Formula  System  Theory  Remark  Result
amorphous SiO₂ surface with 4.1 OH groups per square nanometer  reaction (O)2Ta(NMe2)3* + H2O → (O)2Ta(NMe2)2(OH)* + HNMe2 (co-reactant's ligand exchange; following O-H* + Ta(NMe2)5 → O-Ta(NMe2)4* + HNMe2 and then O-H* + O-Ta(NMe2)4* → (O)2Ta(NMe2)3* + HNMe2; the grafted Ta is bonded to two O of the surface), 1.45 nm² supercell  r2SCAN+rVV10  one patch of a glass that a learned potential made  zero-point correction to the activation barrier (from the adsorbed state) -0.08 eV; zero-point correction to the transition-state energy (relative to the separated reactants) 0.03 eV; zero-point correction to the adsorption energy before reaction 0.10 eV; zero-point correction to the reaction energy (from the separated reactants to the separated products) 0.13 eV
β-Si₃N₄(0001) terminated with 6.0 NH₂ and 6.0 NH groups per nm²  reaction Ta-N-H* + BCl3 → Ta-N-BCl2* + HCl (next cycle's ligand exchange; following N-H* + TaCl5 → N-TaCl4* + HCl and then N-TaCl4* + NH3 → N-TaCl3(NH2)* + HCl and then N-TaCl3(NH2)* + NH3 → N-TaCl2(NH2)2* + HCl and then N-TaCl2(NH2)2* + NH3 → N-TaCl(NH2)3* + HCl and then N-TaCl(NH2)3* + NH3 → N-Ta(NH2)4* + HCl; the grafted Ta is bonded to one NH of the surface), 1.50 nm² supercell  r2SCAN+rVV10  -  zero-point correction to the activation barrier (from the adsorbed state) -0.07 eV; zero-point correction to the transition-state energy (relative to the separated reactants) -0.04 eV; zero-point correction to the adsorption energy before reaction 0.03 eV; zero-point correction to the reaction energy (from the separated reactants to the separated products) -0.09 eV
hydroxylated monoclinic HfO₂(1̄11), with 2.3 terminal OH and 2.3 bridging OH per nm²  reaction O-H* + O-InMe2* → (O)2InMe* + CH4 (later ligand exchange; following O-H* + InMe3 → O-InMe2* + CH4; the grafted In is bonded to one O and one OH of the surface), 1.31 nm² supercell  r2SCAN+rVV10  -  zero-point correction to the activation barrier -0.13 eV; zero-point correction to the reaction energy (to the separated products) -0.04 eV
clean germanium (001) 2×1 surface under an equibiaxial in-plane strain of −1.5%  reaction SiH3CH3(g) → SiH2CH3* + H* (dissociative adsorption) at the two atoms of one dimer (bare Ge and bare Ge), 2.48 nm² surface cell  r2SCAN+rVV10  -  zero-point correction to the activation barrier (from the adsorbed state) -0.04 eV; zero-point correction to the transition-state energy (relative to the separated reactants) -0.02 eV; zero-point correction to the adsorption energy before reaction 0.02 eV; zero-point correction to the reaction energy (from the separated reactants to the product) 0.02 eV